Simulation summary

transition-state theory on r²SCAN+rVV10 gives the reaction Ru(tmm)(CO)3 → Ru(tmm)(CO)2* + CO* (Ru(tmm)(CO)3 = tricarbonyl(trimethylenemethane)ruthenium) at a full inhibitor layer of benzotriazole (bound by benzotriazole → C6H5N3*; 1.9 per nm²) on clean Ru(0001) (1.57 nm² supercell, gas pressure 10 Pa) (remark: not checked against measurements; from a constrained structure, not a true saddle; the inhibitors move aside, over an unknown barrier; with estimated vibrations) a log10(r_net / s⁻¹) per site at 150 °C, competing reactions neglected of 4.2, a log10(r_net / s⁻¹) per site at 250 °C, competing reactions neglected of 4.2 and a log10(r_net / s⁻¹) per site at 350 °C, competing reactions neglected of 4.1.
DD-RSH-CAM predicts that B substituting for Hf (B_Hf) in ferroelectric orthorhombic hafnium dioxide (remark: the carriers may be the host's own; a charge may not be stable; a further charge may be stable; this method missed its lab check) has a maximum stable charge state of 3 e.
DFT (r2SCAN) predicts that an O atom (neighbours Zn at 1.90 Å (which has 3 O), Ga at 1.94 Å (4 O), Zn at 1.98 Å (4 O), In at 2.48 Å (6 O)) in a-InGaZnO4 at a low density of 4.75 g/cm³ (quenched structure 2, no defects) (remark: not checked against measurements; a learned potential made the glass) has an O 1s BE shift (initial state only) vs. mean O BE of the defect-free film of 0.59 eV.
ωB97M-V//ωB97X-D3(BJ) predicts that the gas-phase dissociation NbMe5⁻ → NbMe4 + CH3⁻ (remark: not checked against measurements) has an energy of dissociation at 0 K of 2.77 eV.